First-principles data

Ga3 Y1 (space group Pm3̄m) by DFT (r2SCAN) -> B_0 73 GPa
Sn4 Te5 Zn1 (space group I4/mmm) by MACE-MPA-0 (machine-learned potential) -> B_0 37 GPa